Computed values

We ran r2SCAN on BaSc2Sn3 (space group P-1) and found that its formation energy is -0.70 eV per atom.
We ran r2SCAN+rVV10 on MoNbCo2S6 (space group P3m1) and found that its formation energy is -0.81 eV per atom.
When BiAg5SeS3 (space group P2_1) is calculated with r2SCAN+rVV10, the formation energy is -0.19 eV per atom.
When InAg3GeO5 (space group Pna2_1) is calculated with r2SCAN, the formation energy is -0.99 eV per atom.
When SnAg6 (space group P3) (non-spin-polarized) is calculated with r2SCAN, the formation energy is 0.01 eV per atom.
We ran r2SCAN+rVV10 on FeTe (space group I-4m2) and found that its formation energy is 0.09 eV per atom.
We ran r2SCAN+rVV10 on AuTi3Sb5 (space group P2_1/m) and found that its formation energy is -0.39 eV per atom.
We ran r2SCAN+rVV10 on WRu2O7 (space group P2_1) and found that its formation energy is -1.63 eV per atom.
When BiP2O6F (space group C222_1) is calculated with r2SCAN+rVV10, the formation energy is -2.15 eV per atom.
We ran r2SCAN+U on Cu2ScO4 (space group C2/c) and found that its formation energy is -1.84 eV per atom.
We ran r2SCAN+rVV10 on Hf2Si3 (space group Pmmn) (non-spin-polarized) and found that its formation energy is -0.70 eV per atom.
When SrLa2MnO6 (space group Cc) is calculated with r2SCAN+U, the formation energy is -3.10 eV per atom.
We ran r2SCAN on Ti2HfN4 (space group R-3m) and found that its formation energy is -1.71 eV per atom.
We ran r2SCAN on Ru9Be3O4 (space group P3m1) and found that its formation energy is -1.15 eV per atom.
When 2H-VSe2 (space group P63/mmc) is calculated with r2SCAN+rVV10, the formation energy is -0.85 eV per atom.
We ran r2SCAN on AgNaXeO2 (space group I4_1/amd) and found that its formation energy is -0.53 eV per atom.